Calculated properties

Al3BN4 [P-43m] | PET-MAD-S 1.6 (machine-learned potential) | energy of mixing from BN and AlN in the F-43m structure 233.3 meV/atom